DFT results

| Compound | Space group | Case | Theory | Remark | Result |
|---|---|---|---|---|---|
| beta-Ga$_{2}$O$_{3}$ | - | complex formed by a missing Ga atom and O-site N (V$_{Ga}$–N$_{O}$), Ga site with 4 O neighbours at a mean 1.84 Å and O site with 3 Ga neighbours at a mean 1.87 Å, magnetic moment 0 μ_B at q = -2 and 1 μ_B at q = -3 | DFT-r2SCAN | one charge is never the lowest (negative U); a lower electronic state was found; the pair isn't bound at some charges; such energies were too low in their lab check | vertical photoionization energy (electron release from charge -3) 2.62 eV |
| bixbyite In$_{2}$O$_{3}$ | - | complex formed by interstitial H and In-site Zn (H$_{i}$–Zn$_{In}$), 6-fold O-coordinated In site, mean distance 2.19 Å, total magnetic moment 1 μB for q = +1 and 0 μB for q = 0, metastable configuration for q = 0 | HISS | the host also self-traps holes; such values missed their lab check | vertical photoionization energy (hole release from charge +1) 2.38 eV |
| hexagonal La$_{2}$O$_{3}$ | P-3m1, No. 164 | O-site C (C$_{O}$), N↑ − N↓ equivalent to 1 μB at q = +5 and 0 μB at q = +4, higher-lying local minimum at q = +5 | DD-r²SCAN | it has rearranged away from the named sites; one charge is never the lowest (negative U); an unsure charge correction; the host also self-traps holes; such values missed their lab check | vertical photoionization energy (hole release from charge +5) 2.74 eV |
| rutile O$_{2}$Ti | - | Ti-site Co (Co$_{Ti}$), N↑ − N↓ equivalent to 1 μB at q = 0 and 2 μB at q = -1, higher-lying local minimum at q = -1 | DFT-HSE06 | the same atoms are lower as another defect; a lower electronic state was found; depends on the cell's size; the host also self-traps holes; such energies were too low in their lab check | vertical photoionization energy (hole release from charge 0) 1.87 eV |
| zinc-blende GaAs | F-43m | Si on As's site next to a vacancy of As, net spin 1 μB at charge -1 and 0 μB at charge -2, in a metastable form at charge -1 | DFT-HSE06 | one charge is never the lowest (negative U); the pair isn't bound at some charges; such energies were too low in their lab check | vertical photoionization energy (electron release from charge -2) 0.91 eV; vertical emission energy if radiative (hole capture at charge -2) 0.44 eV |
| BN | F-43m | C on B's site, net spin 0 μB at charge +1 and 1 μB at charge 0 | DFT-r2SCAN | one charge is never the lowest (negative U); such energies were too low in their lab check | vertical photoionization energy (electron release from charge 0) 2.38 eV; vertical emission energy if radiative (hole capture at charge 0) 2.61 eV |
| HfZrO4 | Pc | La on Zr's site, net spin 3 μB at charge +2 and 2 μB at charge +1 | DFT-HSE06 | the same atoms are lower as another defect; the spin is unsure; the host also self-traps holes; such energies were too low in their lab check | vertical photoionization energy (hole release from charge +2) 1.86 eV |
| theta-Al$_{2}$O$_{3}$ | - | O-site F (F$_{O}$), 3-fold Al-coordinated O site, mean distance 1.79 Å, total magnetic moment 0 μB for q = +1 and 1 μB for q = 0, metastable configuration for q = +1 | HISS | one charge is never the lowest (negative U); such values missed their lab check | vertical photoionization energy (electron release from charge 0) 4.01 eV; vertical emission energy if radiative (hole capture at charge 0) 3.83 eV |
| beta-Si3N4 | P63/m | C on N's site next to interstitial H, on the N site with 3 Si neighbours at a mean 1.74 Å, net spin 1 μB at charge -1 and 0 μB at charge -2, in a metastable form at charge -2 | DD-r²SCAN | one charge is never the lowest (negative U); the pair isn't bound at some charges; such values missed their lab check | vertical photoionization energy (electron release from charge -2) 2.89 eV; vertical emission energy if radiative (hole capture at charge -2) 4.06 eV |
| MgO | Fm-3m | Ni on Mg's site, net spin 2 μB at charge 0 and 1 μB at charge -1 | DD-r²SCAN | such values missed their lab check | vertical photoionization energy (electron release from charge -1) 2.95 eV; vertical emission energy if radiative (hole capture at charge -1) 5.67 eV; vertical photoionization energy (hole release from charge 0) 8.61 eV |
| cubic O$_{3}$Y$_{2}$ | Ia-3, No. 206 | interstitial H (H$_{i}$), μ$_{tot}$(q = +1) = 0 μB, μ$_{tot}$(q = 0) = 1 μB | DD-r²SCAN | one charge is never the lowest (negative U); such values missed their lab check | vertical photoionization energy (electron release from charge 0) 2.42 eV |